With rSCAN, we obtain for VMgO<sub>3</sub> (Cmcm) (-1% (010) biaxial strain) a reflectivity R(λ = 589 nm) of 15.16 %, a refractive index n (λ = 589 nm) of 2.230, a k at 589 nm of 0.286, a refractive index n (λ = 193 nm) of 1.957 and a k at 193 nm of 0.902.

Calculations on Ga2HfO5 (Cmcm) with HSE06+BSE yield a reflectivity R(λ = 589 nm) of 10.62 % and a refractive index n (λ = 589 nm) of 1.967.

Calculations on In<sub>2</sub>MgSiTeSe<sub>3</sub> (Cm) with DFT-PBEsol yield a reflectivity R(λ = 589 nm) of 41.37 %, a refractive index n (λ = 589 nm) of 4.222, a k at 589 nm of 1.238, a refractive index n (λ = 193 nm) of 1.369 and a k at 193 nm of 2.166.

With DFT-r2SCAN, we obtain for Ru<sub>8</sub>Nb (I4/mmm) a reflectivity R(λ = 589 nm) of 67.38 %, a refractive index n (λ = 589 nm) of 3.610, a k at 589 nm of 4.797, a refractive index n (λ = 193 nm) of 0.776 and a k at 193 nm of 2.564.

Calculations on SnRb<sub>2</sub>ClBr<sub>5</sub> (I4mm) with LAK yield a reflectivity R(λ = 589 nm) of 9.265 %, a refractive index n (λ = 589 nm) of 1.875, a k at 589 nm of 0.000, a refractive index n (λ = 193 nm) of 2.233 and a k at 193 nm of 0.921.

Calculations on AlAgIrNb (P4<sub>2</sub>/mmc) with DFT-PBEsol yield a reflectivity R(λ = 589 nm) of 48.12 %, a refractive index n (λ = 589 nm) of 3.308, a k at 589 nm of 2.636, a refractive index n (λ = 193 nm) of 1.774 and a k at 193 nm of 2.518.

Calculations on Ni<sub>7</sub>SiAs<sub>2</sub> (I4/mmm) with DFT-r2SCAN yield a reflectivity R(λ = 589 nm) of 63.47 %, a refractive index n (λ = 589 nm) of 2.275, a k at 589 nm of 3.767, a refractive index n (λ = 193 nm) of 1.661 and a k at 193 nm of 1.821.

With DFT-PBEsol, we obtain for cubic VPbO<sub>3</sub> (at the lattice parameters of BaVO<sub>3</sub>) (remark: doubtful) a reflectivity R(λ = 589 nm) of 23.87 %, a refractive index n (λ = 589 nm) of 2.893, a k at 589 nm of 0.212, a refractive index n (λ = 193 nm) of 2.455 and a k at 193 nm of 1.744.